First-principles data

Fe<sub>2</sub>Nb<sub>2</sub>O<sub>7</sub>(010) surface (C2/m, No. 12), 4.0 Å thick | PBEsol+DMFT | max. long-lived d moment (PM state) 3.825 μB | maximum equal-time d-shell moment 3.853 μB
Pd<sub>3</sub>AuZn (C2/c, No. 15) | SevenNet-0 (machine-learned potential) | volume 15.7 A^3/atom
In2GaP2Sb (I-4m2), (100) surface, 10.5 Å film | HISS | calculated direct band gap 1.349 eV
SrAg2Si2 (I4/mmm), neutral Si vacancy, 25-atom cell | PBEsol | mean density of states in a window of roughly ±0.4 eV centred on E<sub>F</sub> 0.352 states/eV per atom
Ti<sub>3</sub>Ta<sub>3</sub>Ge<sub>4</sub> (C2, No. 5), V<sub>Ti</sub><sup>×</sup> (site 1 of 2), 30 atoms per supercell | r2SCAN | average displacement of first-nearest-neighbor atoms away from the defect site -0.144 Å | largest atomic shift in the host crystal 0.247 Å
Pd<sub>2</sub>AgSn<sub>8</sub> (C2/m, No. 12) | TM | mean density of states in a window of roughly ±0.4 eV centred on E<sub>F</sub> 0.436 states/eV per atom
Cs<sub>2</sub>Al<sub>2</sub>P<sub>2</sub>O<sub>9</sub> (P-1, No. 2), V<sub>Al</sub><sup>×</sup>, 45 atoms per supercell | r2SCAN | average displacement of first-nearest-neighbor atoms away from the defect site 0.378 Å | largest atomic shift in the host crystal 0.635 Å
Bi2AsSe (R-3m), (10-10) surface, 10.6 Å film | PBEsol | calculated band gap 0.00 eV